GaS [No. 12] by rev-vdW-DF2 → shear modulus (Hill average) 22.50 GPa, Young's modulus (Hill average) 55.31 GPa, Poisson's ratio (Hill average) 0.229
Cd₂Hg₄S₅Se [No. 1] by Stillinger-Weber (force field) → shear modulus (Hill average) 28.00 GPa, Young's modulus (Hill average) 73.25 GPa, highest zone-centre vibration of the computed cell 357.2 cm⁻¹, energy of mixing from CdHg2Se3 and CdHg2S3 in the Cc structure 1.310 meV/atom, Poisson's ratio (Hill average) 0.308, longitudinal speed of sound in a polycrystal 3.833 km/s
AsCd₂Sb₃Si₂ [No. 5] by SevenNet-l3i5 (machine-learned potential) → shear modulus (Hill average) 13.87 GPa, Young's modulus (Hill average) 37.58 GPa, highest zone-centre vibration of the computed cell 300.7 cm⁻¹, energy of mixing from CdSiAs2 and CdSiSb2 in the I-42d structure 18.96 meV/atom, Poisson's ratio (Hill average) 0.354, longitudinal speed of sound in a polycrystal 3.487 km/s
Fe4Pt3Cu2 [C2/m] by EAM (force field) → shear modulus (Hill average) 39.62 GPa, Young's modulus (Hill average) 110.5 GPa, highest zone-centre vibration of the computed cell 257.8 cm⁻¹, Poisson's ratio (Hill average) 0.394, longitudinal speed of sound in a polycrystal 4.005 km/s, transverse speed of sound in a polycrystal 1.673 km/s
AsIn₆P₄Sb [No. 21] by GFN1-xTB (tight binding) → shear modulus (Hill average) 15.26 GPa, Young's modulus (Hill average) 42.27 GPa, highest zone-centre vibration of the computed cell 339.8 cm⁻¹, Poisson's ratio (Hill average) 0.385, Vickers hardness (empirical estimate) 2.304 GPa, longitudinal speed of sound in a polycrystal 4.040 km/s
CHf₃N₂Nb [No. 107] by MACE-MPA-0 (machine-learned potential) → shear modulus (Hill average) 127.6 GPa, Young's modulus (Hill average) 324.5 GPa, elastic constant C11 444.2 GPa, elastic constant C12 149.8 GPa, elastic constant C13 139.8 GPa, elastic constant C33 387.1 GPa
O₈SiSrV₂ [No. 147] by GGA-PBEsol (remark: doubtful: the cell is unstable against strain in DFT) → shear modulus (Hill average) 41.35 GPa, Young's modulus (Hill average) 105.3 GPa, elastic constant C11 151.9 GPa, elastic constant C12 60.21 GPa, elastic constant C13 40.76 GPa, elastic constant C33 119.4 GPa
AgS₄YZr [No. 74] by PET-OMat-S (machine-learned potential) → shear modulus (Hill average) 22.90 GPa, Young's modulus (Hill average) 61.16 GPa, Poisson's ratio (Hill average) 0.335, longitudinal speed of sound in a polycrystal 4.726 km/s, transverse speed of sound in a polycrystal 2.352 km/s, elastic Debye temperature 273.0 K
InRbSSe [No. 10] by SevenNet-l3i5 (machine-learned potential) → shear modulus (Hill average) 15.83 GPa, Young's modulus (Hill average) 41.28 GPa, highest zone-centre vibration of the computed cell 223.0 cm⁻¹, energy of mixing from RbInS2 and RbInSe2 in the R-3m structure 12.84 meV/atom, Poisson's ratio (Hill average) 0.304, longitudinal speed of sound in a polycrystal 3.482 km/s
As₄PSbSc₈Se₂ [No. 12] by PET-MAD-S 1.6 (machine-learned potential) → shear modulus (Hill average) 56.60 GPa, Young's modulus (Hill average) 138.0 GPa, highest zone-centre vibration of the computed cell 287.7 cm⁻¹, energy of mixing from Sc4As2PSe and Sc4As2SbSe in the P2/m structure 9.185 meV/atom, Poisson's ratio (Hill average) 0.219, longitudinal speed of sound in a polycrystal 5.718 km/s
F₆MgMn₂ [No. 148] by GGA-PBEsol → shear modulus (Hill average) 13.77 GPa, Young's modulus (Hill average) 32.73 GPa, elastic constant C11 39.00 GPa, elastic constant C12 19.09 GPa, elastic constant C13 -3.96 GPa, elastic constant C33 57.22 GPa
CoFeMnNi [No. 119] by MACE-MPA-0 (machine-learned potential) → shear modulus (Hill average) 75.56 GPa, Young's modulus (Hill average) 189.4 GPa, elastic constant C11 175.7 GPa, elastic constant C12 70.25 GPa, elastic constant C13 123.2 GPa, elastic constant C33 211.1 GPa [experiment: CoFeMnNi (Fm-3m): shear modulus 77 GPa (polycrystal)]